Calculated properties

Within DD-RSH-CAM, GaLaO₆W in P312, trigonal is found to have a theoretical band gap of 5.28 eV.

In experiments on CdSe (F-43m), the band gap is 1.7 eV (zincblende, 300 K). zinc-blende CdSe in F-43m was studied in GW (G0W0@PBE), where its theoretical band gap equals 1.19 eV.

Within HSE06 hybrid DFT, Nb₃Ru in Pm3̄n, cubic (under uniaxial strain of -1% in the [111] direction) is found to have a theoretical band gap of 0.00 eV.

BBrO₃Sr₂ in P321, trigonal was studied in AM05, where its theoretical band gap equals 2.89 eV.